DFT results

cubic ZrMoFe4 (space group F-43m) by DFT (r2SCAN) => average Bader volume of Zr 13.2 Å³, average Bader volume of Mo 18.0 Å³, average Bader volume of Fe 13.2 Å³
tetragonal LaMg2Ag3 (space group P4/mmm) by DFT (r2SCAN) => g(E_F) 0.51 per eV per atom